Simulation summary

formula; space group; theory; result
SrMgPt; P4/nmm, no. 129; r²SCAN; "modulus of rigidity (G) 26.0 GPa; Young's modulus (Y) 66.9 GPa; lateral contraction ratio ν 0.29; density 6.93 g/cm^3; bulk modulus −V(∂P/∂V) 52.3 GPa; universal anisotropic index 0.48"
MgZrZn; I4mm, no. 107; r²SCAN; theoretical band gap 0.00 eV